First-principles data

* Al3PtSc3Ge2 [P-62m]: r2SCAN superconducting gap 0.50 meV, gap spread 79 %, London penetration depth 80 nm, coherence length 97 nm, Sommerfeld coefficient with phonon enhancement 16 mJ/(K² mol of formula units), states of both spins at Fermi level 0.47 per eV per atom
* GaCuPt6 [Fm-3m]: r2SCAN superconducting gap 0.43 meV, gap spread 58 %, London penetration depth 53 nm, coherence length 97 nm, Sommerfeld coefficient with phonon enhancement 36 mJ/(K² mol of formula units), states of both spins at Fermi level 1.13 per eV per atom
* InSb2Te4 [R-3m]: r2SCAN superconducting gap 1.2 meV, gap spread 18 %, London penetration depth 120 nm, coherence length 34 nm, Sommerfeld coefficient with phonon enhancement 16 mJ/(K² mol of formula units), states of both spins at Fermi level 0.42 per eV per atom
* θ-copper dialuminide [I4/mcm]: r2SCAN superconducting gap 0.065 meV, London penetration depth 27 nm, coherence length 2600 nm, Sommerfeld coefficient with phonon enhancement 3.1 mJ/(K² mol of formula units), states of both spins at Fermi level 0.31 per eV per atom, plasma energy 8.7 eV